First-principles data

crystal	symmetry	system	theory	remark	result
Fe3Al	Fm-3m	Sc substituting for Al, 1 in 8	MACE-MPA-0 (machine-learned potential)	-	substitution energy 1.10 eV
KPF6	R-3	O substituting for F, 8.33% O	PBEsol	-	net spin moment of the cell 1 μB; largest spin moment on one atom 0.693 μB
Co2Ni2Cu3	C2/m	-	r²SCAN	-	net magnetic moment 0.72 μB per atom
TiPtAl	P63/mmc	Cd substituting for Al, 1 in 12	PBEsol	-	density of states within about 0.4 eV of the Fermi level 0.696 states/eV per atom
PdCu	R3̄m, rhombohedral	neutral Cᵢ, 32-atom cell	r²SCAN	-	density of states within about 0.4 eV of the Fermi level 0.455 states/eV per atom
(101) CsCuF₃ surface	P4/mbm, tetragonal	6.7 Å film	PBEsol	doubtful	ionization potential 5.49 eV
PdCu₈	I4/mmm, tetragonal	-	MACE-MPA-0 (machine-learned potential)	-	volume 12.5 Å³ per atom
MgAuIn	P6̄2m, hexagonal	neutral V_{Au} (next to 3 In and 6 Mg), 27-atom cell	PBEsol	-	density of states within about 0.4 eV of the Fermi level 0.323 states/eV per atom